{"formula": "Ba3Sb4", "sg": "Fdd2", "case": "(011) facet", "xc": "r2SCAN+rVV10", "specific surface energy [J/m2]": 0.5}
{"formula": "Li2BaGeTe4", "sg": "I-42m", "case": "(211) surface", "xc": "r²SCAN", "specific surface energy [J/m2]": 0.4}
{"formula": "CaY2S4", "sg": "Pnma", "case": "(001) surface", "xc": "r²SCAN", "specific surface energy [J/m2]": 0.5}
{"formula": "Al31Si", "sg": "Pm-3m", "case": "(221) facet", "xc": "r²SCAN", "specific surface energy [J/m2]": 1.0}
{"formula": "CuSn2Sb3", "sg": "Cc", "case": "(100) facet", "xc": "r²SCAN", "specific surface energy [J/m2]": 0.5}
{"formula": "clinopyroxene MgGeO3", "sg": "C2/c", "case": "(010) surface", "xc": "r2SCAN+rVV10", "specific surface energy [J/m2]": 1.2}
{"formula": "AgCu2PS4", "sg": "Pmn21", "case": "(110) surface", "xc": "r²SCAN", "specific surface energy [J/m2]": 0.2}
{"formula": "Mo6Fe3NiN2", "sg": "P2_1", "case": "(011) facet", "xc": "r²SCAN", "specific surface energy [J/m2]": 2.7}
{"formula": "Rb2TiO3", "sg": "Cmcm", "case": "(311) surface", "xc": "r2SCAN+rVV10", "specific surface energy [J/m2]": 0.6}
{"formula": "Mn5Al", "sg": "P2/m", "case": "(001) facet", "xc": "r²SCAN", "remark": "perhaps lowered by a distortion", "specific surface energy [J/m2]": 1.9}
{"formula": "ordered ZnSe0.75S0.25", "sg": "P-43m", "case": "(100) facet", "xc": "r2SCAN+rVV10", "specific surface energy [J/m2]": 0.8}
{"formula": "Ag2ZnSiS4", "sg": "I-4", "case": "(112) surface", "xc": "r2SCAN+rVV10", "specific surface energy [J/m2]": 0.7}
{"formula": "Y16TiRh15", "sg": "Fm-3m", "case": "(110) facet", "xc": "r²SCAN", "specific surface energy [J/m2]": 1.3}
{"formula": "Zr2CdAl", "sg": "P4/mmm", "case": "(001) facet", "xc": "r²SCAN", "specific surface energy [J/m2]": 1.8}
{"formula": "ZrBeB", "sg": "P-6m2", "case": "(11-22) surface", "xc": "r²SCAN", "specific surface energy [J/m2]": 2.8}
{"formula": "K2Mg2ZnO4", "sg": "C2/c", "case": "(010) surface", "xc": "r²SCAN", "specific surface energy [J/m2]": 0.8}
{"formula": "CaWO4", "sg": "P2/c", "case": "(010) surface", "xc": "r2SCAN+U", "specific surface energy [J/m2]": 0.4}
{"formula": "Ni2NbIn", "sg": "Fm-3m", "case": "(221) facet, spin polarisation off", "xc": "r²SCAN", "specific surface energy [J/m2]": 1.9}
{"formula": "CaHf4N6", "sg": "C2/m", "case": "(10-1) facet", "xc": "r²SCAN", "specific surface energy [J/m2]": 0.9}
{"formula": "Y2AlH2", "sg": "I4/mmm", "case": "(101) facet", "xc": "r²SCAN", "specific surface energy [J/m2]": 1.3}
{"formula": "La4Mg3O9", "sg": "Cc", "case": "(10-2) facet", "xc": "r²SCAN", "remark": "perhaps lowered by a distortion", "specific surface energy [J/m2]": 0.9}
{"formula": "Hf2SnC MAX phase", "sg": "P6_3/mmc", "case": "(10-11) facet", "xc": "r²SCAN", "specific surface energy [J/m2]": 1.9}
{"formula": "FeB-type TiB", "case": "(211) facet", "xc": "r²SCAN", "specific surface energy [J/m2]": 3.0}
{"formula": "hexagonal Sb2Te", "sg": "P-3m1", "case": "(01-11) facet", "xc": "r2SCAN+D4", "specific surface energy [J/m2]": 0.4}
{"formula": "Magnéli phase V6O11", "case": "(011) facet", "xc": "r2SCAN+U+rVV10", "specific surface energy [J/m2]": 1.3}
{"formula": "rhombohedral BiFeO3", "case": "(11-20) facet", "xc": "r²SCAN", "specific surface energy [J/m2]": 1.1}
{"formula": "Mg2NbN3", "sg": "C2/c", "case": "(10-1) facet", "xc": "r²SCAN", "specific surface energy [J/m2]": 1.1}
{"formula": "TbSnGe", "sg": "Cmcm", "case": "(010) surface", "xc": "r²SCAN", "specific surface energy [J/m2]": 0.8}
{"formula": "ordered CdTe0.5Se0.5", "sg": "I-42d", "case": "(001) facet", "xc": "r2SCAN+rVV10", "specific surface energy [J/m2]": 0.5}
{"formula": "CaIn2", "sg": "P63/mmc", "case": "(0001) surface", "xc": "r2SCAN+rVV10", "specific surface energy [J/m2]": 0.9}
{"formula": "ordered CuIn0.5Al0.5Te2", "sg": "I-4", "case": "(101) facet", "xc": "r2SCAN+rVV10", "specific surface energy [J/m2]": 0.5}
{"formula": "Hf5Ga2C3", "sg": "R-3m", "case": "(01-12) facet", "xc": "r²SCAN", "specific surface energy [J/m2]": 2.0}